First-principles data

We ran r2SCAN+rVV10//rev-vdW-DF2 on atomic Ta adsorbed on Al-terminated Al3Ta(110) precovered with 2.9 I per nm² (1.4 nm² cell) (remark: the same calculation in rev-vdW-DF2 missed its lab check on clean surfaces; an adsorbed state may be short-lived) and found that its formation energy (against Ta(s)) is 0.86 eV and its change in adsorption energy from the clean surface (positive if weaker) is -1.55 eV.
We ran optB88-vdW//rev-vdW-DF2 on CN on CHC-precovered Ir(211) (3.7 CHC/nm²) (A = 1.09 nm²) (remark: the same calculation in rev-vdW-DF2 missed its lab check on clean surfaces; the search may have missed a lower arrangement of the layer) and found that its formation energy (against CH4(g), NH3(g) and H2(g)) is 2.00 eV and its change in adsorption energy from the clean surface (positive if weaker) is 0.34 eV.
We ran HISS on an As vacancy near the Al2O3/Ga-terminated GaAs(001) interface (1.7 Å into the GaAs from interface 1, the upper cation-terminated (001) face of GaAs against Al2O3, at a site bonded to 4 Ga, Fermi level at the VBM of GaAs, against grey As) (remark: one site in one model; includes a wider rearrangement of the stack; not converged with the cell's size; not checked against measurements) and found that its formation energy (charge -1) is 4.61 eV.
We ran HSE06 on interstitial H near the interface of HfO2 on In-terminated InP(001) (6.2 Å into the InP from interface 2, the lower cation-terminated (001) face of InP against HfO2, bonded to 1 P at charge +1, bonded to 1 In at charge -1, Fermi level at the VBM of InP, against H2 molecules) (remark: one site in one model; its depth differs with its charge; not checked against measurements) and found that its formation energy (charge +1) is 0.01 eV and its formation energy (charge -1) is 2.62 eV.
We ran HISS on In-on-Hf substitutional defect near the amorphous HfO2/amorphous InGaZnO4 heterointerface (located 2.1 Å from interface 1 within amorphous HfO2, 7 O nearest neighbours, EF at VBM(a-InGaZnO4), μ referenced to tetragonal In, hcp Hf) (remark: one site in one model; a hybrid's energy for a metal is a doubtful reference; not checked against measurements) and found that its formation energy (charge +1) is 5.56 eV, its formation energy (charge 0) is 8.11 eV and its formation energy (charge -1) is 9.85 eV.
We ran rev-vdW-DF2 on (CH3)3CN on Si-terminated tetragonal MoSi2(112) with 7.3 preadsorbed N atoms per nm² (A = 1.24 nm²) (remark: this method missed its lab check on clean surfaces; the surface itself rearranges; an adsorbed state may be short-lived; the layer has a lower arrangement that the search missed; may include a further rebuilding of the surface) and found that its formation energy (against CH4(g), NH3(g) and H2(g)) is 1.88 eV.
We ran rev-vdW-DF2 on MoHCp2Cl adsorbed on Mo(110) (remark: this method missed its lab check; an adsorbate's ring lies on the surface, and has nearly left its metal; some starts fell apart, so it may be short-lived) and found that its formation energy (against Mo(s), CH4(g), HCl(g) and H2(g)) is 5.70 eV.
We ran HISS on Cl interstitial in 1:1:4 (In:Ga:Zn) amorphous In-Ga-Zn oxide (at a site where it rests at charge -1 as a chloride ion, with Cl bonded to Zn at 2.43 Å, In at 2.57 Å, Zn at 2.77 Å, Fermi level at the conduction band minimum, against ½Cl2) (remark: a learned potential made the glass; not checked against measurements; one site in one model; includes a lasting rearrangement of the glass) and found that its formation energy (charge -1) is -2.21 eV.
We ran HISS on In on Si's site near the interface of amorphous SiO2 on amorphous InGaZnO4 (model 2) (0.3 Å into the amorphous SiO2 from interface 1, at a site bonded to 4 O, Fermi level at the VBM of amorphous InGaZnO4, against tetragonal In and Si) (remark: one site in one model; includes a wider rearrangement of the stack; not converged with the cell's size; a hybrid's energy for a metal is a doubtful reference; not checked against measurements) and found that its formation energy (charge +1) is 5.81 eV.
We ran RPBE//rev-vdW-DF2 on RuH(PF3)2 adsorbed on the Al/Ru-terminated RuAl(110) surface (remark: the same calculation in rev-vdW-DF2 missed its lab check; some starts fell apart, so it may be short-lived) and found that its formation energy (against Ru(s), HF(g), PH3(g) and H2(g)) is -3.10 eV.
We ran optB88-vdW//rev-vdW-DF2 on Pt(111) with adsorbed CCHCHO (remark: the same calculation in rev-vdW-DF2 missed its lab check) and found that its formation energy (against CH4(g), H2O(g) and H2(g)) is 3.67 eV.
We ran HSE06 on H interstitial near the amorphous Al2O3/amorphous SiO2 interface (d = 1.5 Å from interface 1 into a-Al2O3, bonding: 1 O (q = +1), 2 Al (q = -1), EF = VBM of a-Al2O3, reference: molecular H2) (remark: one site in one model; its depth differs with its charge; not checked against measurements) and found that its formation energy (charge +1) is -3.13 eV and its formation energy (charge -1) is 4.48 eV.
We ran RPBE//rev-vdW-DF2 on Al(iPr-amd)(CH3) adsorbed on Al-terminated NiAl(100) (iPr-amd: N,N'-diisopropylacetamidinate) (remark: the same calculation in rev-vdW-DF2 missed its lab check) and found that its formation energy (against Al(s), CH4(g), NH3(g) and H2(g)) is 7.83 eV.
When an O vacancy near the amorphous-Al2O3/bixbyite-In2O3(001) interface (0.0 Å into the amorphous Al2O3 from interface 2, at a site bonded to 2 Al + 2 In, Fermi level at the VBM of bixbyite In2O3, against O2 molecules) is calculated with r2SCAN (remark: one site in one model; includes a wider rearrangement of the stack; not converged with the cell's size; a lower structure may be missing; not checked against measurements), the formation energy (charge +2) is 1.03 eV.
We ran RPBE//rev-vdW-DF2 on NH2NH on Cp-precovered Ru(10-15) (1.8 Cp/nm²) (A = 1.69 nm²) (remark: the same calculation in rev-vdW-DF2 missed its lab check on clean surfaces) and found that its formation energy (against NH3(g) and H2(g)) is 1.22 eV.
When an extra hydrogen atom in an interstitial position near the SiO2/SiC(11-20) boundary (4H polytype) (1.8 Å inward from interface 1 in amorphous SiO2, bonded to 1 O at q = +1 and to 1 O at q = -1, Fermi level at 4H-SiC VBM, chemical potentials from H2 molecules) is calculated with HISS (remark: one site in one model; the H stays a proton, with its electrons on the stack's own atoms; not checked against measurements), the formation energy (charge 0) is -0.67 eV and the formation energy (charge -1) is 1.25 eV.
We ran r2SCAN on O interstitial in 3:1:1 (In:Ga:Zn) amorphous In-Ga-Zn oxide (site where the defect resides as a peroxide in charge state 0, first O coordinated by In (2.26, 2.29, 2.31 Å), second O by In (2.27, 2.28 Å), Fermi level at the conduction band minimum, relative to ½O2) (remark: a learned potential made the glass; not checked against measurements, and a related check on crystals missed; one site in one model; includes a lasting rearrangement of the glass) and found that its formation energy (charge -2) is 0.01 eV.
We ran r2SCAN+rVV10//rev-vdW-DF2 on SiH2CH3 adsorbed on the CH3-precovered Si-terminated Mo3Si(110) surface (7.4 CH3/nm²) (A = 1.35 nm²) (remark: the same calculation in rev-vdW-DF2 missed its lab check on clean surfaces; the layer has a lower arrangement that the search missed) and found that its formation energy (against CH4(g), SiH4(g) and H2(g)) is -0.30 eV and its change in adsorption energy from the clean surface (positive if weaker) is 0.90 eV.
We ran rev-vdW-DF2 on CH2NH2 adsorbed on Al/Cu-terminated θ-CuAl2(101) (remark: this method missed its lab check) and found that its formation energy (against CH4(g), NH3(g) and H2(g)) is 0.55 eV.
When SiH2I adsorbed on Si-terminated NbSi2(10-12) precovered with 7.8 CH3O per nm² (1.53 nm² cell) is calculated with rev-vdW-DF2 (remark: this method missed its lab check on clean surfaces; the surface itself rearranges; the layer rearranges into a higher form than its reference, and a lower one may exist; an adsorbed state may be short-lived), the formation energy (against SiH4(g), HI(g) and H2(g)) is -0.27 eV.
When Hf(NH3)Cp2 adsorbed on Hf/N-terminated HfN(100) is calculated with optB88-vdW//rev-vdW-DF2 (remark: the same calculation in rev-vdW-DF2 missed its lab check; some starts fell apart, so it may be short-lived), the formation energy (against Hf(s), CH4(g), NH3(g) and H2(g)) is 7.96 eV.
We ran rev-vdW-DF2 on atomic Ru adsorbed on Ru/Si-terminated CsCl-type RuSi(110) precovered with 4.1 F per nm² (A = 0.97 nm²) (remark: this method missed its lab check on clean surfaces; the surface itself rearranges) and found that its formation energy (against Ru(s)) is 1.63 eV and its change in adsorption energy from the clean surface (positive if weaker) is -0.23 eV.
We ran r2SCAN on H interstitial near the amorphous La2O3/amorphous SiO2 interface (1.6 Å deep in amorphous La2O3 measured from interface 2, +1 state with 1 La and 1 O neighbours, -1 state with 3 La neighbours, EF = E_VBM of a-La2O3, relative to free H2 molecules) (remark: one site in one model; the H stays a proton, with its electrons on the stack's own atoms; not checked against measurements) and found that its formation energy (charge 0) is 1.17 eV.
When Zn-on-Hf substitutional defect near the amorphous HfO2/amorphous InGaZn4O7 heterointerface (depth 1.7 Å in a-HfO2 from interface 1, CN(O) = 7, EF at the a-InGaZn4O7 VBM, chemical potentials from hcp Zn and hcp Hf) is calculated with HISS (remark: one site in one model; includes a wider rearrangement of the stack; a hybrid's energy for a metal is a doubtful reference; not checked against measurements), the formation energy (charge -1) is 12.00 eV.
When IrF adsorbed on Si-terminated IrSi(011) (axes b < a < c) precovered with 10.2 F per nm² (1.57 nm² cell) is calculated with RPBE//rev-vdW-DF2 (remark: the same calculation in rev-vdW-DF2 missed its lab check on clean surfaces; the surface itself rearranges; the layer rearranges into a lower form than its reference; the search may have missed a lower arrangement of the layer; may include a further rebuilding of the surface), the formation energy (against Ir(s), HF(g) and H2(g)) is 2.59 eV and the change in adsorption energy from the clean surface (positive if weaker) is 1.95 eV.
When interstitial O near the interface of amorphous HfO2 on amorphous In2O3 (5.0 Å into the amorphous In2O3 from interface 2, bonded to 2 In + 1 O at charge +2, bonded to 3 In at charge -2, Fermi level at the VBM of amorphous In2O3, against O2 molecules) is calculated with HISS (remark: one site in one model; its depth differs with its charge; not checked against measurements), the formation energy (charge +2) is -3.33 eV.
We ran r2SCAN on an O vacancy near an interface of the HfO2/SiO2/Si(001) stack (2.8 Å into the amorphous HfO2 from interface 3, the second interface of SiO2 with HfO2, at a site bonded to 4 Hf, Fermi level at the VBM of Si, against O2 molecules) (remark: one site in one model; not checked against measurements) and found that its formation energy (charge 0) is 6.50 eV.
We ran optB88-vdW//rev-vdW-DF2 on TaCl on Si-terminated TaSi2(10-12) with 5.2 Cl atoms per nm² preadsorbed (A = 1.53 nm²) (remark: the same calculation in rev-vdW-DF2 missed its lab check on clean surfaces; the layer rearranges into a higher form than its reference, and a lower one may exist) and found that its formation energy (against Ta(s), HCl(g) and H2(g)) is -1.43 eV and its change in adsorption energy from the clean surface (positive if weaker) is 0.28 eV.
When atomic H adsorbed on Ni-terminated δ-Ni2Si(100) (axes b < a < c) precovered with 5.7 CO per nm² (A = 1.05 nm²) is calculated with RPBE//rev-vdW-DF2 (remark: the same calculation in rev-vdW-DF2 missed its lab check on clean surfaces), the formation energy (against H2(g)) is -0.03 eV and the change in adsorption energy from the clean surface (positive if weaker) is 0.16 eV.
We ran HSE06 on Ga on As's site near the interface of Al2O3 on In0.5Ga0.5As(110) (0.7 Å into the In0.5Ga0.5As from interface 1, the upper (110) face of In0.5Ga0.5As against Al2O3, at a site bonded to 1 Al + 2 Ga + 1 In, Fermi level at the VBM of In0.5Ga0.5As, against α-Ga and grey As) (remark: one site in one model; includes a wider rearrangement of the stack; a hybrid's energy for a metal is a doubtful reference; not checked against measurements) and found that its formation energy (charge +1) is 0.13 eV.
We ran HISS on Zn-on-Al substitutional defect near the amorphous Al2O3/amorphous InGaZnO4 heterointerface (2.0 Å into the amorphous Al2O3 from interface 2, at a site bonded to 4 O, Fermi level at the VBM of amorphous InGaZnO4, against hcp Zn and fcc Al) (remark: one site in one model; not converged with the cell's size; a hybrid's energy for a metal is a doubtful reference; not checked against measurements) and found that its formation energy (charge +1) is 4.98 eV.
We ran HSE06 on Zn-on-Hf substitutional defect near the amorphous HfO2/amorphous InGa3Zn2O8 heterointerface (depth 1.0 Å in a-HfO2 from interface 1, CN(O) = 5, EF at the a-InGa3Zn2O8 VBM, chemical potentials from hcp Zn and hcp Hf) (remark: one site in one model; a hybrid's energy for a metal is a doubtful reference; not checked against measurements) and found that its formation energy (charge +1) is 6.88 eV, its formation energy (charge 0) is 8.44 eV and its formation energy (charge -1) is 11.02 eV.